First-principles data

Formula, System, Functional, Remark, Quadrupole coupling C_Q of ¹¹⁵In [MHz]
amorphous InGaZnO4 of low density (5.53 g/cm³), "In atom (bonded to 4 O; to 5 O without the defect; 3.48 Å from the defect) at interstitial H (charge +1; as a hydroxyl; nearest metals Zn at 2.6 Å, In at 2.7 Å, In at 2.8 Å, Ga at 3.2 Å and Ga at 3.2 Å)", HSE06 on r2SCAN geometries, "such values missed their lab check, which had only other elements; a learned potential made the glass; includes a lasting rearrangement of the glass", -301